CaMgTe2 [P4/mmm, no. 123] was studied in vdW-DF3-opt2, where its energy of mixing from CaTe and MgTe in the Fm-3m structure equals 44.30 meV/atom.
CaMg3Te4 [Pm-3m, no. 221] was studied in optB88-vdW, where its energy of mixing from CaTe and MgTe in the Fm-3m structure equals 33.19 meV/atom.
Ca3MgTe4 [Pm-3m, no. 221] was studied in optB88-vdW, where its energy of mixing from CaTe and MgTe in the Fm-3m structure equals 28.04 meV/atom.